When the etch step (*Ge)GeCl3 + *Ge-Cl → *Ge-*Ge + GeCl4(g), where the two that stay were already bonded before the step (GeCl4 leaving, with a neighbour's Cl; once the site has reacted with 2 HCl) on Ge(111) covered by 1 ML Cl (one per top Ge atom) (A = 1.25 nm² per surface cell) is calculated with rev-vdW-DF2//r2SCAN+rVV10 (remark: r2SCAN+rVV10 missed its lab check on desorption; includes the strain of a crowded layer), the reaction energy (to the separated products) is -0.06 eV.
When the N self-interstitial adjacent to Sc incorporated on the Al sublattice in 2H-AlN (lowest-energy configuration for each charge state) is calculated with r²SCAN (remark: not checked against measurements), the relaxation volume (charge +1, Fermi level at the valence band top) is 17.8 Å³, the relaxation volume (charge +1, Fermi level at the conduction band bottom) is 24.5 Å³, the slope of the formation energy with tensile biaxial strain in the (001) plane (charge +1, Fermi level at the valence band top) is -396 meV/%, the slope of the formation energy with tensile strain under uniaxial stress along [100] (charge +1, Fermi level at the valence band top, minimum over orientations) is -176 meV/% and the slope of the formation energy with tensile strain under uniaxial stress along [100] (charge +1, Fermi level at the valence band top, maximum over orientations) is -71 meV/%.
When the reaction SiH2I2* → SiH2I* + I* on Si-terminated tetragonal MoSi2(112) precovered with 2.4 (CH3)3CN per nm² (1.65 nm² cell) is calculated with harmonic transition-state theory on optB88-vdW//rev-vdW-DF2 (remark: the same calculation in rev-vdW-DF2 missed its lab check on clean surfaces' barriers; any barrier to entering the layer is left out), the log10 of the reaction probability per collision from the gas (300 °C, if the layer doesn't block it) is -4.2.
We ran PBEsol on HSE06 geometries on Ta incorporated on the Hf sublattice adjacent to Lu incorporated on the Hf sublattice in baddeleyite-type HfO₂ (charge +1, spin 1/2, about C1 symmetry, nucleus: Hf with 7 O at 2.06 to 2.18 Å, 2.16 Å from the atom with the most spin) (remark: the isotropic part lacks core polarization) and found that its isotropic ¹⁷⁷Hf hyperfine coupling a is -11.8 MHz and its axial ¹⁷⁷Hf hyperfine coupling b (A∥ = a + 2b) is -0.31 MHz.
When InAlP₂:Cd (P-4m2, [Cd] = 6.8×10²⁰ cm⁻³, 6.25% of Al sites) (periodically doped ordered alloy, neutral impurities, r2SCAN cell parameters from before doping, excluding SOC) is calculated with HSE06 on r2SCAN geometries (remark: not checked against measurements), the band velocity relative to the undoped band's (corrected for the array's band folding, at the Fermi surface) is 0.96, the spectral weight kept by the unfolded band (at the Fermi surface) is 74 %, the share of the band on Cd (at the Fermi surface) is 3.9 % and the share of the band on the replaced atom before doping (at the Fermi surface) is 0.4 %.
We ran r2SCAN+rVV10 on the band of the antisymmetric Si-C stretch of CH3 bonded to Si (mixed with the rock of CH3 bonded to Si; the lower in wavenumber of 2 such; one mode per cell) at the reacting site after the step SiMe3Cl → SiMe3* + Cl* on bare p(2x2) Si(100) slab with buckled Si–Si dimers (A_cell = 1.2 nm²) (remark: the product may have lower forms) and found that its harmonic wavenumber is 690 cm-1 and its harmonic wavenumber with D in place of H is 544 cm-1.
When Hf on Al's site next to interstitial H in α-Al2O3 (R-3c) (net spin 1 μB at charge +1 and 0 μB at charge 0) is calculated with HISS (remark: one charge is never the lowest (negative U); such barriers missed their lab check, and real ones can be far lower), the classical capture barrier from the configuration-coordinate curves (electron capture at charge +1) is 2.21 eV, the Marcus capture barrier (electron capture at charge +1) is 1.92 eV, the classical capture barrier from the configuration-coordinate curves (hole capture at charge 0) is 0.57 eV and the Marcus capture barrier (hole capture at charge 0) is 0.46 eV.
When Cu diffusion via vacancies in orthorhombic IrSi (Pnma, #62) (Si-substitutional, in a pair with V_Si, axes chosen so that c > a > b) is calculated with PBEsol on r2SCAN geometries (remark: not checked against measurements; activation energies built on it missed their lab check), the migration barrier (along [010]) is 0.68 eV, the upper bound on the migration barrier (in all three dimensions) is 1.70 eV and the top of the highest hop in which the guest moves (above the lowest guest-vacancy pair) is 0.36 eV.
We ran HSE on Sn incorporated on the Si sublattice adjacent to Hf incorporated on the Si sublattice in α-quartz SiO₂ (P3₂21, #154) (charge +1, spin 1/2, about C1 symmetry, nucleus: Si with 4 O at 1.60 to 1.62 Å, 4.67 Å from the atom with the most spin) (remark: the isotropic part lacks core polarization) and found that its isotropic ²⁹Si hyperfine coupling a is 0.62 MHz and its axial ²⁹Si hyperfine coupling b (A∥ = a + 2b) is -0.12 MHz.
When Ag on C's site in C (Fd-3m) (charge -2, spin 1/2, about Cs symmetry, nucleus: C with 4 C at 1.52 to 1.55 Å, 2.31 Å from the atom with the most spin) is calculated with HSE, the isotropic ¹³C hyperfine coupling a is 30.0 MHz, the axial ¹³C hyperfine coupling b (A∥ = a + 2b) is 2.97 MHz, the net spin on the atom (in its Voronoi cell) is 0.025 electrons, the net s spin on the atom (in its PAW sphere) is 0.004 electrons and the net p spin on the atom (in its PAW sphere) is 0.014 electrons.
When an ordered monolayer of the thiol C4H10S (R-SH → RS* + H*, R = butyl, H* on a surface anion) on bare La₂O₃(0001) in its hexagonal polymorph (areal density 2.99 nm⁻², 2-molecule supercell) is calculated with rev-vdW-DF2 (remark: includes a rearrangement of the surface), the number of gauche bonds in the tails is 0 per cell, the mean number of bonds to the surface is 3 per molecule and the mean bond length from the molecule's S to the surface's La is 3.10 Å.
When Bi on Zr's site in monoclinic ZrO2 (P21/c) (charge 0, spin 1/2, about C1 symmetry, nucleus: Zr with 7 O at 2.05 to 2.28 Å, 3.95 Å from the atom with the most spin) is calculated with HSE (remark: this charge is never the stable one), the quadrupole coupling eQVzz/h of ⁹¹Zr is -23.5 MHz, the field-gradient asymmetry η is 0.40, the net spin on the atom (in its Voronoi cell) is 0.006 electrons, the net s spin on the atom (in its PAW sphere) is 0.001 electrons, the net p spin on the atom (in its PAW sphere) is 0.001 electrons and the net d spin on the atom (in its PAW sphere) is 0.005 electrons.